r2SCAN+rVV10 run on dicobalt hexacarbonyl tert-butylacetylene adsorbed on fluorinated α-Al2O3(0001), with 15.3 bridging F per nm², coverage 0.73 per nm², intact finished: net Bader charge on the adsorbate = 0.02 e, vacuum level shift on adsorption = 0.25 eV
optB88-vdW//rev-vdW-DF2 run on RhI* on Rh(111) (remark: the same calculation in rev-vdW-DF2 missed its lab check) finished: formation energy (against Rh(s), HI(g) and H2(g)) = -0.79 eV
optB88-vdW//r2SCAN+rVV10 run on dehydrated a-SiO₂ (1.4 free OH nm⁻², strained and exposed Si), reaction O-H* + GeH4 → O-GeH3* + H2, 1.45 nm² cell (remark: r2SCAN+rVV10 missed its lab check on barriers; one patch of a glass that a learned potential made; the slab has a lower form) finished: activation barrier (from the adsorbed state) = 1.88 eV, transition-state energy (relative to the separated reactants) = 1.46 eV
HSE06 on r2SCAN geometries run on amorphous In-Zn mixed oxide with a molar In-to-Zn ratio of 1:5, Zn atom (neighbours O at 1.86, 1.93, 2.00 and 2.06 Å; nearest metal In at 2.93 Å; 4.37 Å from the defect) at interstitial H (charge 0; as H on metal; nearest metals Zn at 1.7 Å, Zn at 1.7 Å, In at 2.8 Å, Zn at 3.0 Å and In at 3.0 Å) (remark: a learned potential made the glass; the structure isn't a minimum in HSE06; this form is never the stable one in HSE06) finished: net s spin on the atom (in its PAW sphere) = -0.013 electrons, net p spin on the atom (in its PAW sphere) = -0.005 electrons, net d spin on the atom (in its PAW sphere) = 0.061 electrons
LC-ωPBE-D3(BJ)/SMD//B3LYP-D4 run on aqueous cleavage of the Si-O bond of SiF3-OSi(CH3)3 (a cluster model of a silylated oxide or low-k film) by water (helped by H3PO4), 3 further explicit waters, etchant at 1 mol/L, associative path (remark: this method missed its lab check) finished: Gibbs energy of the reactant complex relative to the separated reactants (25 °C) = 29.6 kJ/mol, Gibbs energy of the first transition state relative to the separated reactants (Si-O forms, 25 °C) = 48.6 kJ/mol, Gibbs energy of the first intermediate relative to the separated reactants (adduct, 25 °C) = 21.7 kJ/mol, Gibbs energy of the second intermediate relative to the separated reactants (adduct, 25 °C) = 18.4 kJ/mol, Gibbs energy of the third transition state relative to the separated reactants (H transfer, 25 °C) = 42.7 kJ/mol, Gibbs energy of the third intermediate relative to the separated reactants (adduct, 25 °C) = 41.5 kJ/mol
optB88-vdW//r2SCAN+rVV10 run on bare TiN(100) surface, bis(ethylcyclopentadienyl)ruthenium adsorbed on a full inhibitor layer of aniline (bound by aniline → C6H6N* + ½ H2; 4.5 per nm²), less one molecule per cell,, 1.78 nm² cell (remark: not checked against measurements; its electronic state is in doubt) finished: molecular adsorption energy (negative if bound) = -1.06 eV
r2SCAN-D4//PBE0-D3(BJ) run on gas-phase reaction Sb(tBu)3 → SbH(tBu)2 + Me2C=CH2 (remark: not checked against measurements) finished: reaction enthalpy at 298 K = 64.4 kJ/mol
RPBE//rev-vdW-DF2 run on the reaction SiBrCH3* → SiCH3* + Br* on Si-terminated C54-TiSi2(111) finished: activation barrier from the adsorbed reactant = 0.33 eV
HSE06 ΔSCF on r2SCAN+rVV10 geometries run on clean (1̄11) face of HfO₂ in the monoclinic phase, N atom (bonded to N and O) of intact adsorbed N2O, coverage 0.76 per nm² (remark: not checked against measurements; less sure, as electrons probably drifted into a level that the hole pulls down) finished: core-level N 1s binding-energy shift (relative to N bonded to N and O in gaseous N2O) = -1.22 eV
DD-r2SCAN run on monoclinic ZrO2 (P21/c), N on O's site next to interstitial H, in its lowest form at each charge (remark: not checked against measurements) finished: relaxation volume (charge +2, Fermi level at the valence band top) = 2.4 Å³, relaxation volume (charge +2, Fermi level at the conduction band bottom) = 3.0 Å³, slope of the formation energy with tensile biaxial strain in the (001) plane (charge +2, Fermi level at the valence band top) = -21 meV/%, slope of the formation energy with tensile strain under uniaxial stress along [100] (charge +2, Fermi level at the valence band top) = 30 meV/%
HSE06 run on H_i defect in amorphous In-Ga-Zn oxide, cation ratio In:Ga:Zn = 2:1:3, 162-atom sample no. 3, Fermi level at the conduction band minimum, against ½H2 (remark: a learned potential made the glass; not checked against measurements; includes a lasting rearrangement of the glass) finished: formation energy at the most stable site (charge -1, as a hydroxyl beside two trapped electrons) = 0.22 eV
harmonic transition-state theory on optB88-vdW//rev-vdW-DF2 run on CCHCHCHCHCC* → CCHCHCCHCC* + H* on Mo(110) (remark: the same calculation in rev-vdW-DF2 missed its lab check on barriers) finished: log10 of the forward rate constant in s⁻¹ (200 °C) = 7.6, log10 of the forward rate constant in s⁻¹ (300 °C) = 8.6, log10 of the forward rate constant in s⁻¹ (400 °C) = 9.4, log10 of the backward rate constant in s⁻¹ (300 °C, per site at unit coverages) = 5.2
harmonic transition-state theory on RPBE//rev-vdW-DF2 run on the reaction AlCpI2* → AlCpI* + I* on Al/Rh-terminated RhAl(110) (remark: the barrier may be far too high, as the path may not begin at the reactant's lowest pose; no saddle, as the path falls straight to the products; further bonds break past the saddle) finished: log10 of the forward rate constant in s⁻¹ (200 °C) = 13.0, log10 of the forward rate constant in s⁻¹ (300 °C) = 13.1, log10 of the forward rate constant in s⁻¹ (400 °C) = 13.1, log10 of the backward rate constant in s⁻¹ (300 °C, per site at unit coverages) = 6.0, log10 of the reaction probability per collision from the gas (300 °C) = 0.0
r2SCAN run on TaN (P6̄m2), Oᵢ center, under 1 bar each of H2O and H2, if no compound forms (remark: not checked against measurements) finished: log10 of the solubility in O atoms per host atom (100 °C) = -35.9, log10 of the solubility in O atoms per host atom (400 °C) = -21.1, log10 of the solubility in O atoms per host atom (800 °C) = -14.2
r2SCAN+rVV10//rev-vdW-DF2 run on decomposition of surface-bound SiC into carbon and Si adatoms on Ru(0001) (remark: the same calculation in rev-vdW-DF2 missed its lab check) finished: activation barrier from the adsorbed reactant = 0.37 eV
HSE06 run on C (Fd3̄m), Wᵢ center (remark: a lower state may be missing; not converged with the cell's size; this method missed its lab check on levels) finished: emission width at 300 K (electron capture at charge +1) = 0.50 eV
r2SCAN + T-matrix and Boltzmann transport run on ZnInGaO₄ (R3m), Fe_Ga center, ordered model, neutral, 5 unpaired electrons, 1e20 defects/cm³, averaged over directions (remark: this method missed its lab check; leaves out scattering by the defect's spin or reorientation; the real, disordered material conducts heat much less well; probably a little high, from the phonon mesh) finished: reduction of the lattice thermal conductivity at 300 K = 0.69 %, added thermal resistivity at 300 K = 0.28 m K/kW
r2SCAN+rVV10//rev-vdW-DF2 run on cyclo[CH₂CH₂CHCHCH]* → CpH* + H* on W(110) (remark: the same calculation in rev-vdW-DF2 missed its lab check) finished: activation barrier from the adsorbed reactant = 0.16 eV
RPBE//rev-vdW-DF2 run on the reaction AlH2(CH3)* → AlH2* + CH3* on Al/Ir-terminated IrAl(110) (remark: this method puts whole depositions too far uphill; a bond is so stretched that an adsorbate may be little more than its pieces) finished: reaction energy (each species adsorbed separately) = 0.87 eV
RPBE//r2SCAN+rVV10 run on otherwise hydrogen-covered silicon (001)-(2×1) surface, reaction H* + Br* → HBr(g) (recombinative desorption) at the two atoms of one dimer (Si-H and Ge-Br), 2.36 nm² cell (remark: r2SCAN+rVV10 missed its lab check on barriers; the saddle may be that of another motion) finished: activation barrier = 2.23 eV, reverse barrier (from the adsorbed products) = -0.01 eV, overall barrier (largest rise from any state to a later one, desorption included) = 2.24 eV
rev-vdW-DF2 run on clean Ge(001)-2×1, band of the antisymmetric deformation of SiH3 bonded to Si (2 modes per cell) at the reacting site after the step Si2H6(g) → Si2H5* + H* (at neighbouring atoms of two dimers in one row (bare Ge and bare Ge)), 2.6 nm² cell (remark: not checked against measurements; the product may have lower forms) finished: infrared intensity (per cell, field normal to the surface) = 52 km/mol
RPBE on r2SCAN+rVV10 geometries run on one calcium atom on free-standing monolayer 1H-WS₂ with a vacancy of one tungsten and three of its sulfur neighbours (cut from the upper face) (remark: the same calculation in r2SCAN+rVV10 missed its lab check) finished: binding energy (at its deepest site, against the free atom, positive if bound) = 3.25 eV, energy relative to the free atom (at the transition state for passing through) = -2.07 eV, energy relative to an adatom on the pristine sheet (at its deepest site) = -3.00 eV, energy relative to an adatom on the pristine sheet (at the transition state for passing through) = -1.82 eV
PBEsol on HSE06 geometries run on beta-Si₃N₄ (P6₃/m), V_N center, charge 0, spin 1/2, on the N site with 3 Si at a mean 1.73 Å, about Cs symmetry finished: net spin on all the N atoms = 0.32 electrons, net spin on all the Si atoms = 0.68 electrons
ωB97M-V/C-PCM//B3LYP-D4 run on wet-etch step in which aqueous F⁻ breaks the Si-C bond of the SiC or SiCO model cluster Si(CH₂SiH₃)₂(OH)-CH₂SiH₃, 3 further explicit waters, etchant at 1 mol/L, associative path (remark: this method missed its lab check; the change with temperature is unreliable) finished: log10 of the Eyring rate per bond in s⁻¹ (80 °C, 1 mol/L of etchant) = -9.3